{"compound": "wolframite-type MgWO₄", "system": "Rh dopant on a W site, 1 out of 8", "method": "PBEsol", "remark": "doubtful: two programs disagree under PBEsol", "substitution energy [eV]": 8.05}
{"compound": "pyrite-type MgO₂", "system": "Co dopant on a Mg site, 1 out of 16", "method": "HSE06", "remark": "doubtful: two programs disagree under PBEsol", "substitution energy [eV]": 2.40}